DFT results

NiSi₂ (space group Fm-3m), -1.5% uniaxial strain parallel to [001] by LDA => softest optical mode frequency at q = 0 (negative if unstable) 314.6 1/cm
ordered Sc₀.₇₅In₀.₂₅N (space group R-3m) by PBEsol => softest optical mode frequency at q = 0 (negative if unstable) 109.3 1/cm, mean high-frequency relative permittivity 10.05, n_∞ (orientational average) 3.171
GeC (space group P63/mmc), at 1 GPa by MACE-MPA-0+D3(BJ) (machine-learned potential) => softest optical mode frequency at q = 0 (negative if unstable) -82.22 1/cm
CdHgZnS3 (space group P3m1) by PET-MAD-S 1.6 (machine-learned potential) => softest optical mode frequency at q = 0 (negative if unstable) 27.58 1/cm
ordered Sc₀.₇₅Al₀.₂₅N (space group R-3m) by MACE-MPA-0 (machine-learned potential) => softest optical mode frequency at q = 0 (negative if unstable) 150.7 1/cm
zinc-blende BP, +2.4% (001) biaxial strain by PBE => softest optical mode frequency at q = 0 (negative if unstable) 766.9 1/cm, mean high-frequency relative permittivity 9.242; vs expt.: unstrained BP (F-43m): electronic permittivity 7.8 (300 K)
Al4Te2SeS (space group P3m1) by LDA => softest optical mode frequency at q = 0 (negative if unstable) 21.60 1/cm
VTeSe, two-dimensional structure by PBE => softest optical mode frequency at q = 0 (negative if unstable) 100.9 1/cm
ScYAl₂N₄ (space group Pm) by PET-MAD-S 1.6 (machine-learned potential) => softest optical mode frequency at q = 0 (negative if unstable) 137.0 1/cm
Hg3Zn5S8 (space group Pm) by PET-OMAD-S (machine-learned potential) => softest optical mode frequency at q = 0 (negative if unstable) 19.87 1/cm
demicheleite-(Br) (BiSBr) by r2SCAN+D3(BJ) => softest optical mode frequency at q = 0 (negative if unstable) 26.94 1/cm
ZrCr₃N₄ (space group Cmmm) by PET-OMat-S (machine-learned potential) => softest optical mode frequency at q = 0 (negative if unstable) 119.1 1/cm